DFT results

The point defect V$_{Sn}^{0}$ in cubic perovskite PbSnO$_3$ (space group Pm$\bar{3}$m) (40-atom supercell, elemental reference states) was studied in GGA-PBEsol, where its defect formation enthalpy ΔH$_f$ equals 9.92 eV.
Within GGA-PBEsol, a 2D form of ZrSSe (remark: doubtful) is found to have an electron affinity (EA) of 5.25 eV.
Within optB88-vdW, the calcium hafnium tin carbide Ca$_3$Hf$_3$Sn$_2$C$_2$ (space group P$\bar{4}$m2) (remark: doubtful: the average over energy may be far from the value at the Fermi level itself, and can even change the other way) is found to have an electronic density of states near the Fermi level (within about 0.4 eV) of 0.479 states/eV per atom.
The point defect Ti$_{Mo}$ in beta-MoGe$_2$ (space group I4/mmm) (doped at 1 in 9, biaxially strained by +1% in the (001) plane) was studied in GGA-PBEsol, where its electronic density of states near the Fermi level (within about 0.4 eV) equals 0.312 states/eV per atom.
The (111) surface of L12 Ni$_3$Mn (thickness t = 4.0 Å) was studied in GGA-PBEsol, where its electron work function equals 4.85 eV.
Within GGA-PBEsol, the point defect O$_{N}$ in chromium nitride CrN (space group I4/mmm) (sublattice concentration 1/16) is found to have a total spin magnetic moment of the cell of 0.436 μ_B and a maximum site-projected spin moment of 1.912 μ_B.
Within SevenNet-0 (machine-learned potential), the lead hafnium titanium oxide Pb$_3$Hf$_2$TiO$_9$ (space group Cm) is found to have an atomic volume of 14.0 Å3/atom.
The (11-20) surface of Pb5SSe2Te2 (space group R3m) (6.6 Å film) was studied in GGA-PBEsol, where its average distance from each atom to its closest neighbor equals 2.799 Å, its film thickness (nucleus to nucleus) equals 4.623 Å and its shortest interatomic distance equals 2.531 Å.
The point defect Te$_{Sb}$ (site 1 of 2) in In$_3$As$_2$Sb (space group Pm) (sublattice concentration 1/4) was studied in GGA-PBE (remark: doubtful), where its ΔE$_{sub}$ equals -0.24 eV.
Within RPBE, Fe$_2$CoPt$_2$MnNi$_2$ (space group C2/m) (remark: doubtful) is found to have a magnetic moment of 1.59 μB/atom.
Al substituting for Cd in antiperovskite Ni3CdC (space group Pm-3m) (1 in 8) was studied in GGA-PBEsol (remark: doubtful), where its electronic density of states near the Fermi level (within about 0.4 eV) equals 0.602 states/eV per atom.
Within r²SCAN, the point defect P$_{C}$ (next to 3 Si) in NbSiC$_2$ (space group P3m1) (sublattice concentration 1/16) is found to have a ΔE$_{sub}$ of -0.23 eV.
Within GGA-PBEsol, the point defect V$_{Cd}^{0}$ in CaCd$_3$ intermetallic (space group Pm$\bar{3}$m) (32-atom simulation cell) is found to have an electronic density of states near the Fermi level (within about 0.4 eV) of 0.514 states/eV per atom.
The point defect V$_{Al}^{0}$ in alpha-LiAlO$_2$ (64-atom simulation cell) was studied in RPBE, where its total spin magnetic moment of the cell equals 3.001 μ_B and its maximum site-projected spin moment equals 0.303 μ_B.
Within r²SCAN, a 2D form of scandium indium selenide ScInSe$_3$ (space group P3m1) (N = 2 layers) (remark: doubtful: the k-mesh, or the interpolation on it, may be too coarse) is found to have an electron work function of 3.81 eV.
The point defect Ti$_{Al}^{0}$ (site 1 of 3) in ZrGa2-type TiAl$_2$ (36-atom simulation cell, Ti-rich chemical potentials) was studied in GGA-PBE, where its defect formation enthalpy ΔH$_f$ equals -0.05 eV.
Ga substituting for Hg in KHgAs (space group P63/mmc) (1 in 8) was studied in r2SCAN+D3(BJ), where its ΔE$_{sub}$ equals 0.20 eV.
The (010) surface of ordered PtGe$_{0.5}$Si$_{0.5}$ (space group Pmc2$_1$) (thickness t = 6.0 Å) was studied in rev-vdW-DF2, where its electronic density of states near the Fermi level (within about 0.2 eV) equals 0.588 states/eV per atom.
The point defect V$_{Sb}^{0}$ (next to 4 In) in indium gallium antimonide In$_2$GaSb$_3$ (space group P3m1) (24-atom supercell, elemental reference states) was studied in GGA-PBEsol (remark: doubtful: it includes the strain energy of another functional's geometry), where its defect formation enthalpy ΔH$_f$ equals 2.37 eV.
Within GGA-PBEsol, the (11$\bar{2}$0) surface of ordered AlP$_{0.75}$As$_{0.25}$ (space group R3m) (thickness t = 7.8 Å) is found to have a VBM depth below vacuum of 5.65 eV.
Within rSCAN, Cd$_2$GeSiO$_6$ (space group R3) (remark: doubtful) is found to have a m$_h$* (harmonic average over directions) of 2.422 m0.
Within GGA-PBEsol, the (110) surface of NaCl-type CsF (thickness t = 6.3 Å) is found to have a VBM depth below vacuum of 5.04 eV.
The (11$\bar{2}$0) surface of InAlAsSb (space group P3m1) (thickness t = 4.3 Å) was studied in DFT-LDA, where its electron affinity (EA) equals 3.98 eV.
the alpha-cadmium sulfate(100) surface (6.5 Å thick film) was studied in GGA-PBE, where its electron affinity (EA) equals 4.47 eV.